Calculated properties

We ran HSE06 on the (V_O–C_O) defect complex in polar orthorhombic hafnia (Pca21) (charge -1, spin 1/2, on the O site with 3 Hf at a mean 2.10 Å and the O site with 4 Hf at a mean 2.18 Å, about C1 symmetry, nucleus: Hf with 6 O at 2.09 to 2.21 Å, with the most spin) (remark: hardly checked against measurements for such a metal; this charge is never the stable one; the electron may be partly the host's own; the orbital term is left out, and may be large; the isotropic part lacks core polarization) and found that its ¹⁷⁷Hf A-tensor eigenvalue of smallest magnitude is 281 MHz, its ¹⁷⁷Hf HFC principal value Aii (second largest in magnitude) is 284 MHz and its largest-magnitude principal value of the ¹⁷⁷Hf hyperfine tensor is 331 MHz.